* Mg5SSeTe3 (space group R3m): hybrid DFT (HSE06) calculated direct gap E_g,dir 2.519 eV
* hexagonal Si2W: hybrid DFT (HSE06) calculated direct gap E_g,dir 1.151 eV
* Al2BGaN4 (space group I-42m), -2% isotropic strain within the (001) plane: vdW-DF-C09 calculated direct gap E_g,dir 3.234 eV
* AlGaN4Sc2 (space group P3m1): DFT-LDA calculated direct gap E_g,dir 2.818 eV
* SiGeO4 (space group P1): DD-PBE0+SOC calculated direct gap E_g,dir 8.825 eV
* ordered In0.8Al0.2Sb (space group I-4): r2SCAN0 calculated direct gap E_g,dir 1.610 eV
* AlGaO6Zn3 (space group R3m): HISS calculated direct gap E_g,dir 4.216 eV, directionally averaged hole effective mass (harmonic mean) 1.257 mₑ
* spinel Ga2O4Zn, under uniaxial strain of -1.5% in the [110] direction: B1WC calculated direct gap E_g,dir 4.279 eV